When a Ga atom (bonded to 5 O; to 4 O without the defect; 3.82 Å from the defect) at interstitial H (charge -1; as a hydroxyl; nearest metals Zn at 2.6 Å, Ga at 2.6 Å, Zn at 2.7 Å, Zn at 2.8 Å and Ga at 2.9 Å) in amorphous Ga-Zn oxide (Ga:Zn = 1:1) is calculated with HSE06 on r²SCAN geometries (remark: such values missed their lab check; a learned potential made the glass; metals trap two of the electrons), the nuclear quadrupole coupling constant C_Q of ⁷¹Ga is 17.2 MHz.
When an adatom of nitrogen on the Al3Ti(110) surface terminated by aluminum atoms (least strongly bound atom of the N adlayer (10.0 nm⁻², 7 per cell), lowest-energy site, other adatoms remaining on the surface) is calculated with rev-vdW-DF2 (remark: the layer reconstructs the surface, and other reconstructions may be lower; metastable, as a structure with a displaced host atom lies over 1 eV lower), the vertical position of N above the clean surface's outermost atoms is 0.52 Å, the closest nitrogen–aluminum contact distance is 1.80 Å, the closest nitrogen–titanium contact distance is 1.86 Å, the nearest-neighbor N–N distance between this atom and the rest of the layer is 2.74 Å and the QTAIM charge of N is -1.95 e.
We ran r²SCAN+rVV10//rev-vdW-DF2 on the reaction Rh(acac)(cod)* → Rh(cod)* + acac* on Rh(111) precovered with 11.4 Al per nm² (1.57 nm² cell, acac: acetylacetonate, cod: 1,5-cyclooctadiene) (remark: the same calculation in rev-vdW-DF2 missed its lab check on clean surfaces' barriers; a bond is so stretched that an adsorbate may be little more than its pieces; the layer has a lower arrangement that the search missed; the search may have missed a lower arrangement of the layer; the slab's lower magnetic state isn't used) and found that its transition-state energy relative to the adsorbed reactant is 0.13 eV.
We ran HSE06 (partly with r²SCAN force constants) + T-matrix on a Re-on-Mg substitution in magnesium oxide (MgO) (Fm-3m) (charge state -1) (remark: not checked against measurements; the defect's scattering is probably a little low; a charged defect's resonance can depend on the cell's size) and found that its lowest phonon resonance frequency (sharp or broad resonance) in the scattering phase shifts is 4.3 THz.